We ran r²SCAN on HoIr3Ge7 (R-3c) and found that its spectral width of the hyperbolic region is 0.00 eV, its CIELAB chroma C*ab is 0.0, its L* colour parameter is 76, its CIE a* is 0.00, its color coordinate b* is 0.0 and its solar absorptivity of a planar surface is 49 %.
We ran r²SCAN on TiNb3N4 (Pm-3m) and found that its spectral width of the hyperbolic region is 0.00 eV, its CIELAB chroma C*ab is 7, its L* colour parameter is 96, its CIE a* is -2, its color coordinate b* is 7 and its minimum principal-axis plasma energy ħω_p,min is 9.75 eV.